We ran HSE06 on Ag1 Cu11 La12 O36 (#2) and found that its mean atomic volume is 11.6 Å³ per atom.
We ran r²SCAN+rVV10 on the (01-11) surface of Sr6Mg2Sb2Te5 (P-3m1) and found that its E_surf is 0.60 J m-2.
We ran DD-r²SCANH with spin-orbit coupling on Al7 Pb1 S13 Tl3 (#161) and found that its smallest vertical gap relative to the band gap E_g, both from DD-r2SCANH is 0.00 eV.
We ran PBEsol on Nb1 Sc1 Si1 (#62) and found that its mean atomic volume is 17.8 Å³ per atom.
When Co2 Lu1 Si2 Zr1 (#11) is calculated with PBEsol, the formation enthalpy is -0.87 eV per atom.
When a (001)-oriented Al5 Ir6 Zn1 surface (#71) is calculated with RPBE, the adsorption energy of atomic hydrogen at the GGA-RPBE level is -0.52 eV, the energy of adsorption of OH (GGA-RPBE) is -0.07 eV and the ΔE(*H) − ΔE(*OH) (GGA-RPBE) is -0.45 eV.
We ran PBEsol on Bi1 Sn2 Te1 (#166) and found that its mean atomic volume is 30.5 Å³ per atom.
When Co16 O32 Pd1 Sr7 (#6) is calculated with r²SCAN+U, the bulk modulus K is 162 GPa.